Calculated properties

According to HSE12, cubic TiRuCu4 (F-43m, cubic) has a calculated band gap of 0.00 eV.
According to HISS, TiO2 (Pna21) (-1% uniaxial strain along [010]) has a calculated band gap of 5.76 eV. Experimentally, unstrained TiO2 (phase not stated) has a band gap of 3.0 eV (bulk).
At the LDA level, cotunnite-type CaH2 (Pnma, orthorhombic) shows a calculated band gap of 2.72 eV.
According to OFR2, rhombohedral B5P3AsSb (R3m, rhombohedral) has a calculated band gap of 0.26 eV.